{"compound": "α-cristobalite SiO2(101) with 4.9 single silanols per nm²", "system": "band of the bend of OH bonded to Si (mixed with the C-C stretch of CH3 bonded to C; the lower in wavenumber of 2 such; 2 modes per cell) at the reacting site after the step O-SiMe3* + SiH2(NEt2)2 → O-SiH2(NEt2)* + SiMe3(NEt2) (earlier: SiMe3(NMe2) binds at O-H and loses NMe2 as HNMe2), 1.6 nm² cell", "method": "PBEsol", "remark": "such values missed their lab check in r2SCAN+rVV10; the product may have lower forms", "intensity-weighted band centre (harmonic) [1/cm]": 1034}